r²SCAN predicts that V_O with 2 added F near the a-HfO2/a-InGaZn4O7 interface (at a depth of 1.0 Å in amorphous HfO2 from interface 1) (remark: one site in one model; the defect moves or rebonds away from this site; a lower structure may be missing; not checked against measurements) has a binding energy (positive if bound) relative to 2 separate atoms of interstitial F 4.1 Å into the amorphous HfO2 (Fermi level at the VBM of amorphous InGaZn4O7) of 0.27 eV.